First-principles data

B2 CsCl, gap: G0W0
functional: the Bethe-Salpeter equation (on r2SCAN's bands, from G0W0's gap)
calculated first bright exciton energy (based on the G0W0 gap): 7.58 eV

LiBeBr3 in C2/m
functional: PBEsol, harmonic
lowest Γ-point optical phonon frequency (PBEsol, negative if imaginary): 38 cm⁻¹
highest Γ-point phonon frequency without LO-TO splitting (PBEsol): 544 cm⁻¹
min ωph(q) over cell-doubling q (PBEsol, < 0 if imaginary): 25 cm⁻¹
most negative phonon frequency (PBEsol, 0 if no imaginary modes): 0 cm⁻¹
PBEsol highest phonon frequency ω_max: 575 cm⁻¹
PBEsol mean phonon frequency ⟨ω⟩: 195 cm⁻¹